Computed values

At the one-shot HSE06 on r²SCAN+rVV10 orbitals and geometries level, a free-standing (100) film of 6 cation layers cut from polar orthorhombic (Pca21) HfO2 (polar axis c, bare) (remark: not checked against measurements; it may have no barrier to the lower form; only metastable) shows a surface energy (mean of both faces) of 1.5 J/m² and an energy relative to the bulk monoclinic (P21/c) phase of 474.3 meV per cation.